We ran GGA-PBEsol on NaRhS2 [P-3m1, trigonal] and found that its bulk modulus is 74 GPa.

We ran r2SCAN+rVV10 on La2Co2GeSi [P4mm] and found that its density of states within about 0.2 eV of the Fermi level is 0.618 states/eV per atom, its spin polarisation near the Fermi level is -4.29 % and its largest spin moment on one atom is 0.735 μB.